{"formula": "gaseous RuO2F2", "case": "name: difluorodioxoruthenium", "xc": "binary-encounter-Bethe (BEB) theory on G0W0 levels//ωB97X-D3(BJ)", "remark": "not checked against measurements", "σ_max (total electron-impact ionization) [Å²]": 9.62, "electron energy at the ionization cross section maximum [eV]": 107}
{"formula": "amorphous Ga-Zn oxide (Ga:Zn = 1:2)", "case": "O atom (bonded to 3 Ga; 2.82 Å from the defect) at an O vacancy holding one H (charge +1; as H on metal; the missing O was bonded to 2 Ga and 1 Zn; nearest metals Ga at 2.1 Å, Zn at 2.3 Å, Ga at 2.4 Å, Ga at 3.0 Å and Zn at 3.2 Å)", "xc": "r2SCAN", "remark": "not checked against measurements; a learned potential made the glass; includes a lasting rearrangement of the glass; without the cell's charged background, about 0.2 eV higher per unit of positive charge; with the core hole its sign may differ", "initial-state O 1s binding energy relative to the average for oxygen in the defect-free film [eV]": 0.16, "O 1s binding energy shift in the initial-state approximation, relative to the same atom without the defect [eV]": 0.19}
{"formula": "platinum", "sg": "No. 225", "case": "interstitial iodine, most favorable site, I coordination: 9 Pt, host Pt off-lattice", "xc": "r2SCAN", "remark": "run without spin, though r2SCAN would give the crystal moments", "shortest I-Pt interatomic distance [angstrom]": 2.40, "d(I–V_Pt) with the vacancy at the nearest ideal Pt site [angstrom]": 0.72}
{"formula": "gaseous InEtCl2", "case": "name: dichloro(ethyl)indium", "xc": "binary-encounter-Bethe (BEB) theory on G0W0 levels//ωB97X-D3(BJ)", "remark": "not checked against measurements", "total electron-impact ionization cross section at 12 eV [Å²]": 0.377, "total electron-impact ionization cross section at 15 eV [Å²]": 2.53, "total electron-impact ionization cross section at 20 eV [Å²]": 6.49, "total electron-impact ionization cross section at 30 eV [Å²]": 11.8, "total electron-impact ionization cross section at 50 eV [Å²]": 16.0, "total electron-impact ionization cross section at 70 eV [Å²]": 16.9}
{"formula": "the aqueous cleavage of the Si-Si bond of SiH2(OH)-SiH3 (a cluster model of silicon) by HF2⁻ with NH4⁺", "case": "3 further explicit waters, etchant at 1 mol/L, its parts already together, associative path", "xc": "DLPNO-CCSD(T)/CBS//B3LYP-D4 plus ωB97M-V/SMD solvation", "remark": "this method missed its lab check; rough, as its top isn't a saddle", "free energy of activation ΔG_act (25 °C, max. rise from reactants or any prior minimum) [kJ mol⁻¹]": 80.1, "log10 of the per-bond transition state theory rate in s⁻¹ at 25 °C with 1 M preformed etchant complex": -1.2}
{"formula": "Al(C2H5)3 + PH3 → Al(C2H5)2(PH2) + C2H6 protolysis transition state in the gas phase", "case": "along the singlet reaction coordinate", "xc": "ωB97X-D3(BJ)", "incipient H–C bond distance [angstrom]": 1.56, "Mayer bond order of the developing hydrogen–carbon bond": 0.25}
{"formula": "gas-phase oxidative addition Rh(EtCp) + H2S → RhH(EtCp)(SH)", "xc": "ωB97X-D3(BJ)", "distance in the product between the formerly bonded S and H atoms [angstrom]": 2.59, "Mayer bond index for the cleaved S-H bond in the product": 0.06, "length of the new rhodium–sulfur bond in the reaction product [angstrom]": 2.21, "Mayer bond index for the Rh-S bond formed in the product": 1.10, "length of the new rhodium–hydrogen bond in the reaction product [angstrom]": 1.56, "Mayer bond index for the Rh-H bond formed in the product": 0.89}
{"formula": "reconstructed a-InGaZnO4 surface with OH, where F has displaced OH at 3.4 per square nanometre", "case": "recoil ejection of InF from the surface, outward-normal kick to the whole InF group, 4 In-O and 1 In-F bonds to the surface, In 1.99 Å below the highest atom, 1.16 nm² cell, 0 K", "xc": "RPBE on r2SCAN geometries", "remark": "not checked against measurements; a learned potential made the glass", "energy to remove a neutral InF fragment to infinity without any relaxation [eV]": 6.03}
{"formula": "substitutional Sb on the Ta site 0.6 Å below the N-terminated ε-TaN(10-11) surface", "case": "Sb does not stay on-site when relaxed", "xc": "r2SCAN+rVV10 on rescaled rev-vdW-DF2 geometries", "remark": "the same calculation in rev-vdW-DF2 missed its lab check on pure metals; metastable, as a structure with a displaced host atom lies lower", "formation energy of substitutional Sb at the Ta site relative to SbH3(g) − 3/2 H2(g) and Ta(s) [eV]": 0.33}
{"formula": "AlAs", "sg": "F-43m", "case": "interstitial Zn at the As core of the 90° Shockley partial, Burgers vector 1/6⟨112⟩, line along ⟨110⟩, glide plane (111), core structure: glide set, with the double-period reconstruction, one defect per 16.1 Å of line", "xc": "r2SCAN", "remark": "this method missed its lab check in Si; the core shifts or is rebuilt, so it depends on the defects' spacing; includes the potential of a charged line, which depends on the cell", "binding energy to the dislocation (positive = attractive) at a Fermi level 0.78 eV above the VBM [eV]": 1.85, "binding energy to the dislocation (positive = attractive) at a Fermi level 1.18 eV above the VBM [eV]": 3.21}
{"formula": "gaseous AlCpH", "case": "name: (cyclopentadienyl)hydridoaluminium", "xc": "binary-encounter-Bethe (BEB) theory on Hartree-Fock orbitals with an ωB97M-V threshold", "remark": "this method missed its lab check", "σ_max (total electron-impact ionization) [Å²]": 14.6}
{"formula": "Al(C2H5)3* ⟶ Al(C2H5)2* + C2H5* on Al/Ir-terminated IrAl(110) with an F areal density of 9.8 atoms per nm²", "case": "slab cell with a surface area of 1.02 nm²", "xc": "rev-vdW-DF2", "remark": "this method missed its lab check on clean surfaces' barriers; the layer has a lower arrangement that the search missed; the saddle has no imaginary mode on a rigid slab; the surface itself rearranges; the search may have missed a lower arrangement of the layer; may include a further rebuilding of the surface; any barrier to entering the layer is left out", "E_TS relative to the gas-phase reactant [eV]": -2.33}
{"formula": "gas-phase dissociation Hf(NMe2)3(OSiH3)⁺ → Hf(NMe2)3 + SiH3O⁺ (rearranged)", "xc": "ωB97M-V//ωB97X-D3(BJ)", "remark": "not checked against measurements", "D(0 K) [eV]": 5.15}
{"formula": "a free-standing (01-11) film of 6 cation layers cut from hexagonal (P-3m1) La2O3", "case": "indexed on a 3.9 × 3.9 × 6.1 Å cell, 2×1 cell, with 8 H2O taken up on each face per 55 Å² cell", "xc": "r2SCAN+rVV10", "remark": "not checked against measurements", "surface stress f along the 7.86 Å cell axis (f > 0 for tension) [N/m]": -1.14, "tension-positive surface stress at right angles to the cell's 7.86 Å side [N/m]": -1.26, "magnitude of the surface shear stress along the 7.86 Å cell edge [N/m]": 0.02}
{"formula": "Co substituting for Cu at the coincidence interface of Al-terminated θ-CuAl2(001) with N-terminated WC-type TaN(0001)", "case": "one solute atom per 1.08 nm², matched at 3:15 surface cells, rotated by 15°, TaN strained by 0.1% and -3.7%", "xc": "r2SCAN", "remark": "not checked against measurements; an idealized interface, with no sites tried inside the TaN; the fracture surfaces are metastable; the conductor would break within itself first", "E_seg^FS, substitutional solute from bulk CuAl2 to the CuAl2 fracture surface (negative = bound) [eV]": -0.09}
{"formula": "rutile SnO2", "sg": "P42/mnm", "case": "Co on Sn's site, charge -1, spin 2, about D2h symmetry", "xc": "DD-PBE0 on HSE06 geometries", "total net spin on cobalt atoms [electrons]": 3.24, "total net spin on oxygen atoms [electrons]": 0.74, "total net spin on tin atoms [electrons]": 0.01}